Calculated properties

Within vdW-DF-C09, ScBN2 (Aem2) is found to have a mean density of states in a window of roughly ±0.2 eV centred on E_F of 0.047 states/eV per atom.
HfTaAlC (P-3m1, No. 164) was studied in LDA, where its mean density of states in a window of roughly ±0.2 eV centred on E_F equals 0.312 states/eV per atom.
CoCu2Al (P2/m) was studied in PBE, where its mean density of states in a window of roughly ±0.2 eV centred on E_F equals 0.567 states/eV per atom and its mean Fermi velocity ⟨v_F⟩ equals 3.791 10⁵ m/s.
BaCa3 (Fm-3m) was studied in PBE+SOC (remark: doubtful), where its mean density of states in a window of roughly ±0.2 eV centred on E_F equals 1.581 states/eV per atom and its mean Fermi velocity ⟨v_F⟩ equals 2.150 10⁵ m/s.